According to DFT (LDA), an ordered Mg₀.₆Zn₀.₄O(100) slab (space group #12) (4.3 Å slab) (remark: doubtful: it includes the strain energy of another functional's geometry) has a surface formation energy of 3.2 J/m2.

At the PET-OMat-S (machine-learned potential) level, an ordered MgSn₀.₅Si₀.₅N₂(100) slab (space group #82) (9.5 Å slab) shows a surface formation energy of 2.7 J/m2.

According to HSE06@PBE, Zn4SSeTe2 (space group P-42m) has a calculated maximum gap around the Fermi energy of 1.807 eV and a calculated energy gap between occupied and unoccupied states of 1.807 eV.

At the PBE+D4 level, an ordered Cd₀.₅Zn₀.₅Te(110) slab (space group #122) (8.9 Å slab) (remark: doubtful: it includes the strain energy of another functional's geometry) shows a surface formation energy of 0.4 J/m2.

At the HSE06@PBE level, ZrLa₄Si₂O₁₂ (space group #148) shows a calculated VBM–CBM gap of 6.2 eV.

According to DFT-PBEsol, the (110) surface of rutile SnO2 (space group P42/mnm) (6.7 Å film) has a surface formation energy of 1.0 J/m2.

At the vdW-DF level, a (0001) film of Ru (about 8 Å thick, with Co for the outermost Ru) shows a magnetic moment per atom of 0.8 μ_B/atom.

At the PET-OMat-S (machine-learned potential) level, an AlCo₂Ti(110) slab (space group #123) (6.2 Å slab) shows a surface formation energy of 1.9 J/m2.

According to PBE+D3(BJ), substitutional Bi on the Se site (next to 3 Ti) in ordered Hf₀.₅Ti₀.₅Se₂ (space group #164) (sublattice concentration 1/16) has a substitution energy E_sub of 1.8 eV.

According to DFT-PBEsol, the (11-20) surface of CoPt (space group R-3m) (8.0 Å film) (remark: doubtful: it includes the strain energy of another functional's geometry) has a surface formation energy of 2.6 J/m2.

At the LAK level, substitutional Zn on the Ga site (site 1 of 2) in ordered Ga₀.₄Al₀.₆As₀.₈Sb₀.₂ (space group #8) (sublattice concentration 1/6) (remark: doubtful: it includes the strain energy of another functional's geometry) shows a substitution energy E_sub of 0.7 eV.

At the DFT (LDA) level, an ordered SrZr₀.₅Ti₀.₅O₃(100) slab (space group #87) (11.4 Å slab) shows a calculated VBM–CBM gap of 2.8 eV.

According to DFT-PBE, the (100) surface of Ni2CuSn (space group Ama2) (4.2 Å film) (remark: doubtful) has a DOS near E_F (about ±0.2 eV) of 0.635 states/eV per atom.

According to DFT-PBE, an atomically thin sheet of ordered ScSbSe₁.₅S₀.₅Te has a heat of formation of -0.9 eV atom⁻¹.

According to DFT (LDA), KRbTa2O6 (space group C2/m) has an electron effective mass m* of 2.70 mₑ.

According to DFT (LDA), a CoTiSi(010) slab (space group #62) (3.7 Å slab) has a work function Φ of 4.4 eV.